First-principles data

When AlN (space group #186) (wurtzite structure, under a constant hydrostatic pressure of 4 GPa, in tension along [2-1-10], other stresses relaxed, stress and strain counted from the hydrostatic state) is calculated with GGA-PBEsol, the Cauchy stress at 1% tensile strain is 3.12 GPa, the Cauchy stress at 2.5% tensile strain is 7.49 GPa, the Cauchy stress at 5% tensile strain is 14.0 GPa, the Cauchy stress at 7.5% tensile strain is 19.6 GPa, the Cauchy stress at 10% tensile strain is 24.4 GPa and the Cauchy stress at 12.5% tensile strain is 28.1 GPa.